Calculated properties

At the HSE06 hybrid DFT level, Li on C's site in 3C-SiC (F-43m) (charge +3, Li relaxed off the site, like an interstitial beside a vacancy) (remark: from a small supercell, whose images affect the defect strongly) shows a 7th shortest Li···Si contact distance among Si atoms adjacent to Li or to its initial position of 3.75 angstrom and a Li–Si bond-stretching force constant (7th closest Si atom among the neighbours of Li and of its original site) of 0.0 eV/Å².